First-principles data

1. Cd6SnO8 (Fm-3m), neutral O vacancy (6-fold site), 30-atom cell, from the pure elements: MACE-MPA-0 (machine-learned potential) defect formation energy 3.4 eV
2. AlCu2Ni6Ca3 (C2/m), point defect V_Ca⁰ (16-fold site), 36-atom supercell, referenced to the pure elements: DFT-LDA (remark: doubtful: it includes the strain energy of another functional's geometry) defect formation energy 2.6 eV
3. Bi2ZnSc6 (P-62m), point defect Zn_Bi⁰, 27-atom supercell, referenced to the pure elements: mBEEF (remark: doubtful: it includes the strain energy of another functional's geometry) defect formation energy 1.6 eV
4. Y4MgTe5 (I4/m), point defect V_Y⁰, 30-atom supercell, referenced to the pure elements: r2SCAN meta-GGA defect formation energy 0.2 eV
5. Cr3Ta4 (P6/mmm), point defect V_Cr⁰, supercell size: 28 atoms, chemical potential limit: Cr-rich: r2SCAN meta-GGA defect formation energy 3.5 eV
6. Ga2PtIrBa (P4/nmm), point defect Ga_Ir⁰, 30-atom supercell, referenced to the pure elements: HSE06 hybrid DFT (remark: doubtful: it includes the strain energy of another functional's geometry) defect formation energy 0.9 eV
7. TaCaNO2 (I4/mcm), point defect V_N⁰, 40-atom supercell, referenced to the pure elements: HSE06 hybrid DFT (remark: doubtful: it includes the strain energy of another functional's geometry) defect formation energy 3.4 eV
8. CuYP (P6_3/mmc), point defect V_P⁰, 24-atom supercell, referenced to the pure elements: mBEEF (remark: doubtful: it includes the strain energy of another functional's geometry) defect formation energy 4.0 eV
9. PdVTi3Si3 (Pm), neutral vanadium antisite on the palladium site, 32-atom supercell, referenced to the pure elements: r2SCAN meta-GGA defect formation energy 0.0 eV
10. La8Ge5As (I-4), point defect V_Ge⁰ (site 1 of 2), 28-atom supercell, referenced to the pure elements: GGA-PBEsol defect formation energy 2.5 eV
11. IrBaP (P2_13), point defect Xe_i⁰, 48-atom supercell, referenced to the pure elements: HSE06 hybrid DFT (remark: doubtful: it includes the strain energy of another functional's geometry) defect formation energy 7.6 eV
12. Tl5Te2Br (I4/mcm), point defect V_Tl⁰ (6-fold site), 32-atom supercell, referenced to the pure elements: SCAN+rVV10 (remark: doubtful: it includes the strain energy of another functional's geometry) defect formation energy 1.2 eV
13. Sc6In2N (Fm-3m), neutral Sc vacancy, 36-atom cell, from the pure elements: r2SCAN+D3(BJ)-ATM defect formation energy 1.7 eV
14. InTi3O (Cmcm), point defect V_O⁰, 30-atom supercell, referenced to the pure elements: SevenNet-0 (machine-learned potential) defect formation energy 5.8 eV
15. Al2GaN3 (P31m), point defect V_Al⁰ (site 2 of 2), 36-atom supercell, referenced to the pure elements: GGA-PBEsol defect formation energy 9.5 eV
16. NbLuSr2O6 double perovskite, point defect V_Lu⁰, 40-atom supercell, referenced to the pure elements: GGA-PBEsol defect formation energy 13.3 eV
17. Al8Cr (I4/mmm), point defect H_i⁰, supercell size: 27 atoms, chemical potential limit: Cr-rich: HSE06 hybrid DFT (remark: doubtful: it includes the strain energy of another functional's geometry) defect formation energy 1.0 eV
18. In2Ba3O5Cl2 (I4/mmm), point defect V_Cl⁰, 24-atom supercell, referenced to the pure elements: r2SCAN+D3(BJ)-ATM defect formation energy 4.6 eV
19. AlIn5As6 (P-1), point defect Al_i⁰, 36-atom supercell, referenced to the pure elements: rev-vdW-DF2 (remark: doubtful: it includes the strain energy of another functional's geometry) defect formation energy 0.1 eV
20. Ti3NbSi3Ge (Pm), point defect V_Nb⁰, 32-atom supercell, referenced to the pure elements: PET-OMat-S (machine-learned potential) (remark: doubtful: the cell, or its vacuum, may be too small for this result) defect formation energy 0.8 eV
21. CdCoC2O6 (R-3), neutral C-on-Cd antisite, 40-atom cell, from the pure elements: GGA-PBEsol defect formation energy 6.7 eV
22. Ga8Ni6Mg (R-3), point defect Mg_Ga⁰ (6-fold site), 30-atom supercell, referenced to the pure elements: DFT-LDA (remark: doubtful: it includes the strain energy of another functional's geometry) defect formation energy 0.7 eV
23. Mg3Ga2Si3N8 (P-4), neutral Mg-on-Ga antisite (site 2 of 2), 32-atom cell, from the pure elements: r2SCAN+D3(BJ)-ATM (remark: doubtful: it includes the strain energy of another functional's geometry) defect formation energy 0.5 eV
24. Hf4NbN4 (I4/m), neutral N interstitial, 36-atom cell, from the pure elements: GGA-PBEsol defect formation energy -2.5 eV